Calculated properties

aqueous-phase [Ga(C$_{3}$H$_{6}$NO$_{2}$)(H$_{2}$O)$_{4}$]2+, octahedral, singlet, ligand bound by 1 amine N and 1 carboxyl O; ligand, in any protonation state: L-alaninate; ωB97M-V/SMD//B3LYP-D4 with no outer waters; Wiberg bond order from Ga to the ligand's carboxyl O: 0.48; Wiberg bond order from Ga to the ligand's amine N: 0.45; lowest Wiberg bond order from Ga to water: 0.37; highest Wiberg bond order from Ga to water: 0.40
atomic sulfur on an amorphous Al$_{2}$O$_{3}$ surface with 7.2 OH groups per nm², 0.90 adsorbates per nm²; r2SCAN+rVV10 (remark: not checked against measurements; one small patch, and a learned potential made the glass; the surface is metastable, as it has a lower form; at best metastable, as a reacted form is lower in r2SCAN+rVV10); adsorption energy (negative if bound): -1.55 eV
Cd (P6$_{3}$/mmc, no. 194), shear displacement of 1/3[-1-123] across the (11-22) slip plane; r2SCAN (remark: not checked against measurements); unstable stacking fault energy (relaxed only along the normal): 427 mJ/m²; fraction of the slip at the energy's maximum (relaxed only along the normal): 0.71; greatest restoring stress (relaxed only along the normal): 4.86 GPa
near-interface oxygen vacancy in a-Al$_{2}$O$_{3}$/a-InGaZnO$_{4}$, d = 1.4 Å from interface 2 into a-Al$_{2}$O$_{3}$, local coordination 3 × Al; r2SCAN (remark: one site in one model; one charge is only metastable; the same calculation in HSE06 missed its lab check); transition level above valence band of amorphous InGaZnO4 (+1/0): 1.73 eV